{"compound": "monoclinic CdSnGe₂O₇", "space_group": "C2", "system": "under uniaxial strain of -2% in the [100] direction", "method": "PBEsol", "mean electron effective mass [m_e]": 0.24}
{"compound": "BiSbSe₃", "system": "freestanding sheet, in-plane strain: -1.2%, biaxial", "method": "LDA", "mean electron effective mass [m_e]": 0.11}
{"compound": "InSe (indium(II) selenide)", "system": "freestanding sheet", "method": "rSCAN", "mean electron effective mass [m_e]": 0.31}
{"compound": "rhombohedral Mg₅Zn₂O₇", "space_group": "R3̄m", "method": "PBEsol", "mean electron effective mass [m_e]": 0.32}
{"compound": "Li2BiNbO6", "space_group": "R-3", "method": "PW91", "mean electron effective mass [m_e]": 0.74}
{"compound": "trigonal GaAlN₂", "space_group": "P3m1", "system": "(0001)-plane biaxial strain: -1.5%", "method": "PBE", "mean electron effective mass [m_e]": 0.26}
{"compound": "rhombohedral MgGeN₂ (magnesium germanium nitride)", "space_group": "R3m", "method": "LDA", "mean electron effective mass [m_e]": 0.14}
{"compound": "cubic Sc₂O₃ (scandium sesquioxide)", "space_group": "Ia3̄", "system": "constrained to the In₂O₃ lattice", "method": "PBE", "mean electron effective mass [m_e]": 1.35}
{"compound": "monoclinic SnGeSi₄N₈", "space_group": "Pm", "system": "(001)-plane biaxial strain: -1%", "method": "GFN1-xTB (tight binding)", "mean electron effective mass [m_e]": 1.57}
{"compound": "α-aluminium trifluoride", "system": "6 GPa", "method": "WC", "mean electron effective mass [m_e]": 0.55}
{"compound": "Al2CS", "space_group": "R3m", "method": "PBEsol", "mean electron effective mass [m_e]": 0.32}
{"compound": "rhombohedral Ti₂Si₃C₅", "space_group": "R3m", "system": "(0001)-plane biaxial strain: -2.4%", "method": "rSCAN", "remark": "doubtful", "mean electron effective mass [m_e]": 0.75}
{"compound": "rhombohedral InGaO₃", "space_group": "R3̄", "system": "(0001)-plane biaxial strain: +1%", "method": "PBEsol", "mean electron effective mass [m_e]": 0.17}
{"compound": "tetragonal Ba₂S₃", "space_group": "I4₁md", "system": "+4.5% axial strain along [001] at fixed cross-section", "method": "GLLB-SC", "remark": "doubtful", "mean electron effective mass [m_e]": 0.70}
{"compound": "trigonal InGaN₂", "space_group": "P3m1", "system": "(0001)-plane biaxial strain: -2.4%", "method": "PBEsol", "remark": "doubtful: the gap is so narrow that the bands may be inverted", "mean electron effective mass [m_e]": 0.05}
{"compound": "rhombohedral ScInAl₂O₆", "space_group": "R32", "system": "R32-ordered, unlike-pair fraction 100%", "method": "PBEsol", "mean electron effective mass [m_e]": 0.36}
{"compound": "monoclinic YScGa₄N₆", "space_group": "Cm", "system": "(100)-plane biaxial strain: -1.6%", "method": "PBEsol", "mean electron effective mass [m_e]": 0.66}
{"compound": "rhombohedral Mg₂PbZnTe₄", "space_group": "R3m", "method": "PBE", "remark": "doubtful", "mean electron effective mass [m_e]": 0.55}
{"compound": "W3MoSe8", "space_group": "Imm2", "method": "TPSS", "remark": "doubtful", "mean electron effective mass [m_e]": 0.48}
{"compound": "orthorhombic Ge₃SiO₈", "space_group": "Cmmm", "system": "+1.5% biaxial strain parallel to (100), zero out-of-plane strain", "method": "PBE", "mean electron effective mass [m_e]": 0.23}
{"compound": "hexagonal caesium magnesium chloride", "system": "+1% biaxial strain parallel to (0001), zero out-of-plane strain", "method": "PBE", "mean electron effective mass [m_e]": 0.39}
{"compound": "H4NF", "space_group": "P63mc", "system": "-1% biaxial strain in the (0001) plane", "method": "LDA", "mean electron effective mass [m_e]": 0.62}
{"compound": "rhombohedral CdScInO₄", "space_group": "R3m", "method": "PBE", "mean electron effective mass [m_e]": 0.24}
{"compound": "tetragonal potassium antimony hexafluoride", "space_group": "P4₂/mcm", "system": "5 GPa", "method": "WC", "mean electron effective mass [m_e]": 1.00}
{"compound": "Ge2N2O", "space_group": "Cmc21", "method": "PBE", "mean electron effective mass [m_e]": 0.31}
{"compound": "rhombohedral Li₄AgF₅", "space_group": "R3̄m", "method": "PBE", "mean electron effective mass [m_e]": 1.63}
{"compound": "cubic NaLaZr₂O₆", "space_group": "Fm3̄m", "method": "r²SCAN", "mean electron effective mass [m_e]": 2.81}
{"compound": "Ga₂SeS", "system": "freestanding sheet", "method": "PBE", "mean electron effective mass [m_e]": 0.19}
{"compound": "monoclinic TaNb₂AsO₁₀", "space_group": "Pm", "system": "-3% axial strain along [010] at fixed cross-section", "method": "SCAN", "mean electron effective mass [m_e]": 0.77}
{"compound": "rhombohedral CuAlTi₂O₆", "space_group": "R3", "method": "PBE+rVV10L", "remark": "doubtful", "mean electron effective mass [m_e]": 3.22}
{"compound": "monoclinic TiWO₅", "space_group": "Pm", "system": "7.5 GPa", "method": "PBE", "remark": "doubtful", "mean electron effective mass [m_e]": 0.65}
{"compound": "SnSi3Ge4", "space_group": "P-4m2", "system": "+0.8% uniaxial strain along [001]", "method": "r²SCAN", "mean electron effective mass [m_e]": 0.29}